Calculated properties

compound, space group, system, method, absolute Seebeck coefficient S(T = 300 K) at doping level N = 1e+18 cm⁻³ [uV/K], absolute Seebeck coefficient S(T = 300 K) at doping level N = 1e+19 cm⁻³ [uV/K], absolute Seebeck coefficient S(T = 300 K) at doping level N = 1e+20 cm⁻³ [uV/K]
BaAgSeF, "P4/nmm, tetragonal", conduction-band electrons, r2SCAN+SOC, -357, -172, -51